Q: What does DD-PBE0 on HSE06 geometries give for the complex formed by a magnesium substitutional on hafnium and an interstitial hydrogen atom (Mg(Hf)–Hᵢ) in monoclinic hafnia (charge 0, spin 1/2, about C1 symmetry, nucleus: O with 2 Hf at 2.06 to 2.10 Å and 1 O at 2.34 Å, with the most spin) (remark: this charge is never the stable one)?
A: The isotropic hyperfine parameter a for ¹⁷O is -43.0 MHz, the uniaxial hyperfine constant b of the oxygen-17 nucleus (A∥ = a + 2b) is -107 MHz, the ¹⁷O quadrupole coupling constant is -12.2 MHz and the spin density integrated over the atom's Voronoi cell is 0.690 electrons.

Task: estimate the DD-PBE0 on HSE06 geometries result for the complex formed by a boron substitutional on silicon and a gallium substitutional on silicon (BSi–GaSi) in quartz (silica) (P3₂21, no. 154) (charge -1, spin 1/2, about C1 symmetry, nucleus: O with 1 B at 1.53 Å and 1 Ga at 1.91 Å, with the most spin).
Answer: isotropic hyperfine parameter a for ¹⁷O -68.8 MHz, uniaxial hyperfine constant b of the oxygen-17 nucleus (A∥ = a + 2b) -137 MHz, ¹⁷O quadrupole coupling constant -14.3 MHz and spin density integrated over the atom's Voronoi cell 0.921 electrons